* non-crystalline InGaZnO₄, In atom (bonded to 6 O; 2.83 Å from the defect) at interstitial H (charge -1; as a hydroxyl; nearest metals Zn at 2.5 Å, Zn at 2.6 Å, In at 2.6 Å, In at 2.8 Å and Ga at 2.9 Å): r2SCAN (remark: not checked against measurements; a learned potential made the glass; metals trap two of the electrons, and in HSE06 such forms are almost never as stable as charge +1; includes a lasting rearrangement of the glass; without the cell's charged background, about 0.2 eV higher per unit of positive charge; with the core hole its sign may differ) initial-state In 1s core-level binding energy shift relative to the In average in the defect-free film -0.35 eV, In 1s binding energy shift in the initial-state approximation, relative to the same atom without the defect -0.04 eV